the gas-phase abstraction Ni(Me-amd)2 + H → Ni(CH3NC(CH2)NCH3)(Me-amd) + H2, Me-amd: N,N'-dimethylacetamidinate by r2SCAN-D4//ωB97X-D3(BJ) (remark: the same calculation in ωB97M-V missed its lab check on transition metals' reaction enthalpies) => enthalpy of reaction at 298 K -56.8 kJ/mol
gas-phase abstraction Co(Me-amd)2 + CH3 → Co(CH3NC(CH3)NCH2)(Me-amd) + CH4, Me-amd: N,N'-dimethylacetamidinate by ωB97M-V//ωB97X-D3(BJ) (remark: this method missed its lab check on transition metals' reaction enthalpies; spin-contaminated) => enthalpy of reaction at 298 K -85.5 kJ/mol, Gibbs free energy of reaction at 100 °C and 1 bar -81.9 kJ/mol, Gibbs free energy of reaction at 200 °C and 1 bar -80.6 kJ/mol, Gibbs free energy of reaction at 300 °C and 1 bar -79.2 kJ/mol, Gibbs free energy of reaction at 400 °C and 1 bar -77.6 kJ/mol
the gas-phase reaction Mo(N(CH3)2)4 + cyclo[OSiH2OSiH2] → Mo(OSiH2OSiH2N(CH3)2)(N(CH3)2)3, second reactant: a molecular model of a siloxane ring of two Si; surface modeled: silica by ωB97M-V//ωB97X-D3(BJ) (remark: not checked against measurements) => enthalpy of reaction at 298 K -134.1 kJ/mol, Gibbs free energy of reaction at 100 °C and 1 bar -76.3 kJ/mol, Gibbs free energy of reaction at 200 °C and 1 bar -59.9 kJ/mol, Gibbs free energy of reaction at 300 °C and 1 bar -43.5 kJ/mol, Gibbs free energy of reaction at 400 °C and 1 bar -27.1 kJ/mol
gas-phase ligand exchange Rh(Me-amd)(CO)2 + SiH2Cl2 → RhCl(CO)2 + SiH2ClN(C(CH3)(NCH3))(CH3), Me-amd: N,N'-dimethylacetamidinate by r2SCAN-D4//ωB97X-D3(BJ) (remark: not checked against measurements) => enthalpy of reaction at 298 K 67.8 kJ/mol
metathesis reaction TiH$_{2}$Br$_{2}$ + BH$_{3}$ → TiH$_{3}$Br + BH$_{2}$Br in the gas phase by r2SCAN-D4//ωB97X-D3(BJ) (remark: not checked against measurements) => enthalpy of reaction at 298 K 124.6 kJ/mol
the gas-phase protolysis InCl3 + CH3CH(CH3)OH → In(CH3CH(CH3)O)Cl2 + HCl by CCSD(T)//ωB97X-D3(BJ) => enthalpy of reaction at 298 K 65.2 kJ/mol
gas-phase abstraction V(N(CH$_{3}$)$_{2}$)4 + OH → V(CH$_{3}$NCH$_{2}$)(N(CH$_{3}$)$_{2}$)3 + H$_{2}$O by r2SCAN-D4//ωB97X-D3(BJ) (remark: the same calculation in ωB97M-V missed its lab check on transition metals' reaction enthalpies; a ground state's spin is unsure) => enthalpy of reaction at 298 K -116.6 kJ/mol
gas-phase reaction TiBr$_{3}$F + HF → TiBr$_{2}$F$_{2}$ + HBr by CCSD(T)//ωB97X-D3(BJ) (remark: the same calculation in ωB97M-V missed its lab check on transition metals' reaction enthalpies) => enthalpy of reaction at 298 K -13.3 kJ/mol
gas-phase ligand exchange MoH2(EtCp)2 + AlH3 → MoH3(EtCp) + AlH2(EtCp) by PBE0-D3(BJ)//ωB97X-D3(BJ) (remark: not checked against measurements) => enthalpy of reaction at 298 K 231.2 kJ/mol
the gas-phase protolysis Nb(CH3O)2Cl3 + CH3OH → Nb(CH3O)3Cl2 + HCl by PW6B95-D3(BJ)//ωB97X-D3(BJ) (remark: the same calculation in ωB97M-V missed its lab check on transition metals' reaction enthalpies) => enthalpy of reaction at 298 K -2.4 kJ/mol
the gas-phase abstraction SiF4 + GeH3 → SiF3 + GeH3F by PW6B95-D3(BJ)//ωB97X-D3(BJ) => enthalpy of reaction at 298 K 144.8 kJ/mol
gas-phase ligand exchange Rh(C2H4)2(acac) + AlCl3 → Rh(C2H4)2Cl + Al(acac)Cl2, acac: acetylacetonate by PW6B95-D3(BJ)//ωB97X-D3(BJ) (remark: not checked against measurements) => enthalpy of reaction at 298 K -86.8 kJ/mol
addition reaction Ta((CH$_{3}$)$_{3}$CN)(N(CH$_{3}$)$_{2}$)3(g) + SiH$_{4}$(g) → Ta((CH$_{3}$)$_{3}$CNH)(N(CH$_{3}$)$_{2}$)3(SiH$_{3}$)(g) by ωB97M-V//ωB97X-D3(BJ) (remark: not checked against measurements) => enthalpy of reaction at 298 K 16.8 kJ/mol, Gibbs free energy of reaction at 100 °C and 1 bar 73.2 kJ/mol, Gibbs free energy of reaction at 200 °C and 1 bar 88.0 kJ/mol, Gibbs free energy of reaction at 300 °C and 1 bar 102.5 kJ/mol, Gibbs free energy of reaction at 400 °C and 1 bar 116.7 kJ/mol
metathesis reaction RhH$_{2}$F$_{4}$ + BH$_{3}$ → RhH$_{3}$F$_{3}$ + BH$_{2}$F in the gas phase by PBE0-D3(BJ)//ωB97X-D3(BJ) (remark: not checked against measurements; a species has a lower, rearranged form; a species is a high-lying quartet, not what would really form) => enthalpy of reaction at 298 K -280.0 kJ/mol
metathesis reaction TaH$_{2}$Cl$_{3}$ + AlH$_{3}$ → TaH$_{3}$Cl$_{2}$ + AlH$_{2}$Cl in the gas phase by PW6B95-D3(BJ)//ωB97X-D3(BJ) (remark: not checked against measurements) => enthalpy of reaction at 298 K -8.5 kJ/mol
gas-phase abstraction Al(CH3CH(CH3)O)(CH3)2 + CF3 → Al(CH3CH(CH3)O)(CH2)(CH3) + CHF3 by PBE0-D3(BJ)//ωB97X-D3(BJ) => enthalpy of reaction at 298 K -22.4 kJ/mol
gas-phase reaction MoCl$_{3}$I$_{2}$ + HI → MoCl$_{2}$I$_{3}$ + HCl by r2SCAN-D4//ωB97X-D3(BJ) (remark: the same calculation in ωB97M-V missed its lab check on transition metals' reaction enthalpies) => enthalpy of reaction at 298 K 1.7 kJ/mol
formation of Rh(PF$_{3}$)$_{4}$ and NH$_{3}$ from RhH(PF$_{3}$)$_{4}$ and NH$_{2}$ via gas-phase abstraction by ωB97M-V//ωB97X-D3(BJ) (remark: this method missed its lab check on transition metals' reaction enthalpies) => enthalpy of reaction at 298 K -128.6 kJ/mol, Gibbs free energy of reaction at 100 °C and 1 bar -134.7 kJ/mol, Gibbs free energy of reaction at 200 °C and 1 bar -136.1 kJ/mol, Gibbs free energy of reaction at 300 °C and 1 bar -137.3 kJ/mol, Gibbs free energy of reaction at 400 °C and 1 bar -138.4 kJ/mol
metathesis reaction ZrF$_{4}$ + SiH(CH$_{3}$)$_{3}$ → ZrHF$_{3}$ + SiF(CH$_{3}$)$_{3}$ in the gas phase by CCSD(T)//ωB97X-D3(BJ) (remark: not checked against measurements) => enthalpy of reaction at 298 K 66.6 kJ/mol
the gas-phase ligand exchange Ti(CH3)I3 + Al(CH3)3 → Ti(CH3)2I2 + Al(CH3)2I by CCSD(T)//ωB97X-D3(BJ) (remark: not checked against measurements) => enthalpy of reaction at 298 K 13.4 kJ/mol
gas-phase protolysis Rh(acac)(cod) + (CH3)3CNH2 → Rh((CH3)3CNH)(cod) + Hacac, Hacac: acetylacetone (enol), acac: acetylacetonate, cod: 1,5-cyclooctadiene by PBE0-D3(BJ)//ωB97X-D3(BJ) (remark: the same calculation in ωB97M-V missed its lab check on transition metals' reaction enthalpies) => enthalpy of reaction at 298 K 143.2 kJ/mol
gas-phase reaction GaF$_{3}$ + CH$_{3}$CH$_{2}$OH → Ga(CH$_{3}$CH$_{2}$O)F$_{2}$ + HF by ωB97M-V//ωB97X-D3(BJ) => enthalpy of reaction at 298 K 15.1 kJ/mol, Gibbs free energy of reaction at 100 °C and 1 bar 19.5 kJ/mol, Gibbs free energy of reaction at 200 °C and 1 bar 21.3 kJ/mol, Gibbs free energy of reaction at 300 °C and 1 bar 23.0 kJ/mol, Gibbs free energy of reaction at 400 °C and 1 bar 24.7 kJ/mol
metathesis reaction WH$_{2}$Cl$_{4}$ + AlH$_{3}$ → WH$_{3}$Cl$_{3}$ + AlH$_{2}$Cl in the gas phase by CCSD(T)//ωB97X-D3(BJ) (remark: not checked against measurements) => enthalpy of reaction at 298 K -124.6 kJ/mol
metathesis reaction InCl$_{3}$ + In(CH$_{3}$)$_{3}$ → In(CH$_{3}$)Cl$_{2}$ + In(CH$_{3}$)$_{2}$Cl in the gas phase by CCSD(T)//ωB97X-D3(BJ) (remark: not checked against measurements) => enthalpy of reaction at 298 K -60.4 kJ/mol